Within r²SCAN, the (0001) Sr3Mn2WO9 surface in P-3m1, #164 (a half-occupied layer of Mn termination above SrO3 and, on the other side, a half-occupied layer of Mn termination above Sr) is found to have a mean surface energy of 1.41 J/m² and a mean tensile surface stress averaged over directions of -0.1 N/m.
Within r²SCAN, the (110) surface of Ba2ZrTaO6 in Fm-3m (ending in half a plane of O over Ba2ZrTaO2) is found to have a surface energy of 1.45 J/m2.
The point defect V_Cd in ordered Mg0.5Cd0.5Se in R3m, #160 (under the most favorable growth conditions for the defect) was studied in r2SCAN+rVV10 with HSE06 band edges, where its formation energy with Fermi level at valence band top (charge +3) equals 1.89 eV, its formation energy with Fermi level at valence band top (charge +2) equals 1.52 eV, its formation energy with Fermi level at valence band top (charge 0) equals 2.64 eV, its formation energy with Fermi level at valence band top (charge -1) equals 2.83 eV and its formation energy with Fermi level at valence band top (charge -2) equals 4.33 eV.
The point defect H_i in ordered Ga0.875Al0.125Sb in F-43m, #216 (under the most favorable growth conditions for the defect) was studied in r2SCAN+rVV10 with HSE06 band edges, where its formation energy with Fermi level in mid gap equals 1.88 eV.